Simulation summary

We ran vdW-DF2 on adsorbed SiH3Cl on bare Mo(110) (non-dissociative adsorption, θ = 0.89 nm⁻²) (remark: at best metastable, as a reacted form is lower in r2SCAN+rVV10) and found that its shortest bond from adsorbate Si to surface Mo is 2.56 Å.